amorphous indium gallium zinc oxide with an atomic ratio of In:Ga:Zn = 10:1:1, O atom (neighbours In at 2.01 Å (which has 6 O), In at 2.05 Å (6 O), In at 2.22 Å (5 O)), pristine structure from quench run 4, 1 eV line broadening, absolute energy scale set by the measured peak of ZnO
functional: r2SCAN with half a core hole
remark: not checked against measurements; a learned potential made the glass
O K-edge XAS peak cross-section (1st of 3 peaks): 1.05 Mb
O K-edge XANES peak height (absolute cross section, 2nd of 3 peaks): 0.81 Mb
oxygen K-edge X-ray absorption cross section at peak 3 of 3: 0.62 Mb

monoclinic (P21/c) HfO2 with Y on 9.38% of the cation sites and P on 9.38% of the cation sites, stress-free, one quasi-random Hf26Y3P3O64 cell
functional: DFT (r2SCAN)
average low-frequency dielectric constant at constant strain: 18.0
smallest principal value of ε$_{r}$^S (static): 15.2
intermediate principal clamped static permittivity ε^S: 16.1
greatest principal value of the static relative permittivity tensor at zero strain change: 22.8

F-terminated Si(001)-(2×1), reaction H2(g) + F* → H* + HF(g) (exchange with a surface group; the two bonds swap partners) at a surface Si atom, 2.36 nm² simulation cell
functional: r2SCAN+rVV10
zero-point vibrational contribution to the activation energy out of the adsorbed precursor state: 0.01 eV
ZPE correction to the transition state energy, referenced to the separated reactants: 0.08 eV
ZPE correction to the adsorption energy of the unreacted adsorbed state: 0.07 eV
change in the reaction energy on including ZPE, for separated reactants going to separated products: 0.12 eV

a Si dangling bond (backed by one Ge, one O and one Si) near the interface of HfO2/SiO2 on Si0.5Ge0.5(001) strained to Si, 0.4 Å into the Si0.5Ge0.5 from interface 4, the lower (001) face of Si0.5Ge0.5 against SiO2, total charge +1, reaction: Si-H + H on an anion → bare Si + H2
functional: HISS
remark: one path at one site in one model; the same calculation in HSE06 missed its lab check
relative TS energy (reference: neutral dangling bond alone + H$_{2}$ gas + hole at E$_{v}$ of Si$_{0.5}$Ge$_{0.5}$): 0.70 eV
E$_{FS}$ relative to isolated DB⁰ + H$_{2}$(g) + h⁺ at the Si$_{0.5}$Ge$_{0.5}$ VBM: -0.08 eV

tin-doped R3m InGaZnO$_{4}$ with a dopant concentration of 1.4×10²¹ cm⁻³ (11.1% of the gallium sites), ordered uncharged dopants in a crystal with separate gallium and zinc layers, r2SCAN-optimized lattice of the undoped material, spin-orbit effects ignored
functional: LAK on r2SCAN geometries
remark: not checked against measurements
ratio of doped to pristine band group velocity at the Fermi level, with supercell folding corrected for: 0.99
unfolded-band spectral weight at k$_{F}$: 91 %
Sn-projected weight of the band at E$_{F}$: 8.0 %
projected weight of the undoped band on the atom to be replaced, at the Fermi surface: 1.9 %

near-interface regular oxygen atom, a-SiO$_{2}$ on a-InGaZnO$_{4}$, model no. 2, 1.7 Å into the amorphous SiO2 from interface 1, total charge +1, reaction: O-H → H on another O, sought towards the channel's middle
functional: HISS
remark: one path at one site in one model; the start is hardly a minimum; not checked against measurements
E$_{TS}$ − E$_{IS}$: 0.05 eV
energy of the final state relative to the initial state: -1.25 eV

reaction 3 MoO2I2(g) + SiH(CH3)3(g) → Mo(s) + 2 MoOI3(g) + SiO(g) + 3 CO(g) + 5 H2(g)
functional: CCSD(T) with measured sublimation enthalpies
reaction enthalpy at 298 K: 6.11 eV

amorphous indium gallium zinc oxide with an atomic ratio of In:Ga:Zn = 4:2:3, In atom (neighbours O at 2.13, 2.14, 2.18, 2.20, 2.20 and 2.26 Å; nearest metal Ga at 3.04 Å; 3.17 Å from the defect) at interstitial H (charge +1; as a hydroxyl; nearest metals Ga at 2.4 Å, In at 2.7 Å, Ga at 2.8 Å, In at 2.8 Å and In at 2.8 Å)
functional: HSE06 on r2SCAN geometries
remark: such values missed their lab check, which had only other elements; a learned potential made the glass; the sign means little, as η is near 1
quadrupole coupling constant C_Q of ¹¹⁵In: -42 MHz
quadrupolar asymmetry: 0.87

wurtzite Al0.67Sc0.33N with La on 8.33% of the cation sites, (0001) film at +2% biaxial strain, one quasi-random Al28Sc16La4N48 cell, uniform polarization reversal through the layered hexagonal structure
functional: r2SCAN+rVV10
remark: this method missed its lab check; real films switch at far lower fields
theoretical intrinsic coercivity from the steepest slope of the polarization-reversal path, forward: 19.3 MV/cm
intrinsic E$_{c}$ from the steepest slope of the path (backward): 20.3 MV/cm

reaction Ru(cymene)(chd)* → Ru(cyclo[C(CH(CH3)2)CHCHC(CH2)CHCH])(chd)* + H* on Ru(0001), chd: 1,3-cyclohexadiene, cymene: p-cymene
functional: harmonic transition-state theory on rev-vdW-DF2
remark: this method missed its lab check on barriers
log10 k$_{fwd}$ (s⁻¹) at 200 °C: 10.5
log10 k$_{fwd}$ (s⁻¹) at 300 °C: 11.0
log10 k$_{fwd}$ (s⁻¹) at 400 °C: 11.3
log10 of the site-normalized backward rate constant in s⁻¹ at unit coverages, 300 °C: -14.5
log10 of the reactive sticking coefficient at 300 °C: 0.0

amorphous indium gallium zinc oxide with an atomic ratio of In:Ga:Zn = 1:2:1, O atom (bonded to 1 Ga and 3 Zn; 2.85 Å from the defect) at an O vacancy (charge 0; the missing O was bonded to 1 In, 1 Ga and 1 Zn; nearest metals Ga at 1.6 Å, Zn at 1.8 Å, In at 2.0 Å, Zn at 3.4 Å and Ga at 3.5 Å)
functional: DFT (r2SCAN)
remark: not checked against measurements; a learned potential made the glass; with the core hole its sign may differ
initial-state contribution to the O 1s binding energy shift from the average over O atoms in the defect-free film: 0.65 eV
defect-induced initial-state shift in the O 1s binding energy of the same atom: 0.18 eV

ordered In$_{0.75}$Al$_{0.25}$As in No. 215, Ni$_{In}$ center, ordered alloy, elemental reference states for all atomic chemical potentials
functional: r2SCAN+rVV10 with HSE06 band edges
remark: not checked against measurements
ΔH$_{f}$ (E$_{F}$ = E$_{VBM}$ + E$_{g}$/2): 1.79 eV
ground-state defect charge for E$_{F}$ − E$_{V}$ = E$_{g}$/2: -1 e

amorphous SiO$_{2}$ with 4.1 OH/nm², reaction O-H* + RuCp2 → O-Ru(C5H5)* + CpH (RuCp2 = bis(cyclopentadienyl)ruthenium) at a full inhibitor layer of bis(dimethylamino)dimethylsilane (bound by SiMe2(NMe2)2 + H* → SiC4H12N* + C2H7N; 2.1 per nm²), 1.45 nm² periodic slab model
functional: r2SCAN+rVV10
remark: an unconfirmed saddle; one patch of a glass that a learned potential made; the slab has a lower form
transition-state H–C distance (reacting atoms): 1.16 angstrom
transition-state Ru–O distance (reacting atoms): 2.93 angstrom
transition-state O–H distance (reacting atoms): 1.60 angstrom
reacting Ru-C distance at the transition state, shortest of 5: 2.18 angstrom
longest of the 5 reacting Ru–C distances at the transition state: 2.45 angstrom

the gas-phase ion-pair formation e⁻ + RhCp(C2Me2)(CO) → Rh(C2Me2)(CO)⁺ + Cp⁻ + e⁻, C2Me2: 2-butyne
functional: r2SCAN-D4//ωB97X-D3(BJ)
remark: not checked against measurements
thermodynamic threshold energy at 0 K: 8.42 eV

adlayer of TaCp on Al-terminated Al3Ta(110), periodic surface cell of 1.86 square nanometres
functional: optB88-vdW//rev-vdW-DF2
remark: not checked against measurements; the program warned about an electronic state
E$_{form}$ per adsorbate (mean, 3.8 nm⁻², reference states Ta(s), CH$_{4}$(g), H$_{2}$(g)): 4.88 eV

perovskite (CaTiO$_{3}$)_8 containing 2 Ca-site La and 2 Ti-site Al, single SQS cell clamped at its stress-free shape and volume, P1 space group, pseudocubic setting with a ≤ b ≤ c, one domain, T = 0 K
functional: DFT-PBEsol
remark: the same calculation in r2SCAN+rVV10 missed its lab check; the perovskite cell's tilts and polarity may come from its cation order; the cell is polar, so this may be a frozen ferroelectric's response; r2SCAN+rVV10 overestimates undoped CaTiO3's permittivity
large-signal permittivity along a over ±1 MV/cm: 86.4
change in a-axis polarization from 0 to 1 MV/cm for the field polarity with the smaller response: 6.56 μC/cm²
energy storage density at 1 MV/cm along the a axis, in the stiffer sense: 2.99 J/cm³
ΔP$_{a}$ at E = 1 MV/cm (softer polarity): 8.56 μC/cm²
stored energy density at 1 MV/cm along a (softer field polarity): 3.98 J/cm³

CH* + O* → OH* + C* on the Pt(111) surface
functional: rev-vdW-DF2
remark: not checked against measurements
reaction energy with each species adsorbed separately: 0.48 eV

O-site F dopant in amorphous InGaZnO (In/Ga/Zn = 1/1/4), average over sites
functional: HSE06 (relaxed in HSE06)
remark: a learned potential made the glass; not checked against measurements; some of its traps are shallow in r2SCAN, and may ionise in a larger cell
transition level (+/-) below E$_{c}$: -0.70 eV

the gas-phase dissociative ionization e⁻ + GeBr2I → GeBrI⁺ + Br + 2 e⁻
functional: PBE0-D3(BJ)//ωB97X-D3(BJ)
remark: not checked against measurements
thermodynamic threshold energy at 0 K: 10.87 eV

CCHCHCHC adsorbed on Co(0001)
functional: optB88-vdW//rev-vdW-DF2
remark: the same calculation in rev-vdW-DF2 missed its lab check
formation energy relative to CH$_{4}$(g) and H$_{2}$(g): 5.11 eV

NCHO* → NCO* + H* on Cu(111)
functional: harmonic transition-state theory on r2SCAN+rVV10//rev-vdW-DF2
remark: the same calculation in rev-vdW-DF2 missed its lab check on barriers
log10 k$_{fwd}$ (s⁻¹) at 200 °C: 3.9
log10 k$_{fwd}$ (s⁻¹) at 300 °C: 5.7
log10 k$_{fwd}$ (s⁻¹) at 400 °C: 6.9
log10 of the site-normalized backward rate constant in s⁻¹ at unit coverages, 300 °C: -0.6

reaction Co(EtCp)2(g) + 3 AlH(CH3)2(g) → CoAl(s) + 2 Al(CH3)3(g) + 7/2 CH2CHCCH(g) + 7/2 H2(g)
functional: rev-vdW-DF2
remark: this method missed its lab check, putting depositions too far uphill
electronic reaction energy ΔE$_{r}$: 7.05 eV
Gibbs free energy of reaction at 200 °C and 1 bar partial pressure of each gas: 2.70 eV
Gibbs free energy of reaction at 300 °C and 1 bar partial pressure of each gas: 1.92 eV
Gibbs free energy of reaction at 400 °C and 1 bar partial pressure of each gas: 1.14 eV

second saddle point along the reaction coordinate for Si–Sn cleavage by OH⁻ in water (SiGeSn modeled as a Si(OH)$_{3}$-SnH$_{3}$ cluster), 3 further explicit waters, etchant at 1 mol/L, associative path; at this point: Si-Sn breaks
functional: ωB97M-V/SMD//B3LYP-D4
Si–Sn(leaving group) Wiberg bond index: 0.54
IAO-derived charge of the silicon center: 1.69 e
leaving Sn atom charge (IAO): 0.05 e

borophosphosilicate glass with three B and two P to 14 Si (modelled as Si28B6P4O75), reaction B-O + HCl → B-Cl + H-O of one molecule with one B-O bond, at one 1.35 Å bond picked for a low product, with the attacked B bonded to 3 O, and the leaving O to 1 B and 1 Si at an angle of 134° to the bond, before the molecule comes
functional: r2SCAN+rVV10
remark: the glass is a bond-switching model
Bader charge on B at the site of attack: 2.44 e
leaving O Bader charge: -1.61 e